First-principles data

According to MACE-MPA-0 (machine-learned potential), CdPbTeO6 [P312] has a G_H of 39.04 GPa, an E_VRH of 103.8 GPa, a C11 of 204.9 GPa, a C12 of 116.0 GPa, a C13 of 55.51 GPa and a C33 of 115.5 GPa.